Calculated properties

With DFT-r2SCAN, we obtain for Al2 P2 S1 Zn1 (space group P3m1, no. 156) a mean atomic volume of 20.2 Å^3/atom.

With r2SCAN+rVV10, we obtain for Ge2 Hf1 Sb1 Te1 Zr1 (space group P4/nmm, no. 129) a mean atomic volume of 21.1 Å^3/atom.